According to GGA-PBEsol, a two-dimensional crystal of molybdenum ditelluride has an average two-dimensional elastic modulus E_2D of 88.20 N/m.

According to GGA-PBEsol, AgBaTeF (space group P4/nmm, no. 129) has a calculated E_gap of 1.6 eV.

According to GGA-PBEsol, CuAu-ordered InGaP₂ ((001) plane strained biaxially by +2.4%, remaining dimensions unchanged) has a frequency of the lowest Γ-point optical mode (negative values denote imaginary frequencies) of 83.11 1/cm.

At the SevenNet-0 (machine-learned potential) level, SrBaF₄ (space group P4/nmm, no. 129) (biaxial ε_∥ = +1%, (001) plane) shows an energy difference ΔE with respect to the unstrained lattice of 1.344 meV per atom and a mean in-plane stress σ_∥ (positive = tensile) of 1.142 GPa.

At the PET-OMat-S+D3(BJ) (machine-learned potential) level, antimony telluride (space group R3̄m, no. 166) (under uniaxial strain of +3% in the [112̄0] direction) shows a frequency of the lowest Γ-point optical mode (negative values denote imaginary frequencies) of 50.98 1/cm.

At the MACE-MPA-0 (machine-learned potential) level, La3Ge2N3O4 (space group Immm) shows a bulk modulus of 156 GPa.

At the GGA-PBEsol level, GeSiO4 (space group Imm2) (at 2.5 GPa) shows a volume of 17 Å³ per atom.

At the rev-vdW-DF2 level, a two-dimensional crystal of indium monosulfide (remark: without LO-TO splitting) shows a highest optical phonon frequency at Γ of 284 1/cm.